GaN, substitutional Li on the Ga site paired with substitutional S on the N site, charge 0, spin 1/2, about Cs symmetry, nucleus: Ga with 4 N at 1.92 to 1.97 Å, 1.97 Å from the atom with the most spin / PBEsol on HSE06 geometries (remark: the isotropic part lacks core polarization) / Fermi contact term for ⁶⁹Ga: -66.8 MHz / Ga-69 dipolar hyperfine constant A_dip (A∥ = A_iso + 2A_dip): 2.31 MHz